Calculated properties

Within HSE06 hybrid DFT, an O vacancy near the interface of SiO2 on Si3N4 (model 2) (3.2 Å into the amorphous SiO2 from interface 1, at a site bonded to 2 Si) (remark: one site in one model; a metastable level; this method missed its lab check; includes rebonding) is found to have an E − EV of amorphous Si3N4 for the vertical +2 → +1 transition of 3.10 eV, a Franck-Condon relaxation energy in charge state +1 after the vertical transition from +2 of 2.26 eV and a configuration coordinate displacement ΔQ for the +2/+1 transition of 8.4 amu^½ Å.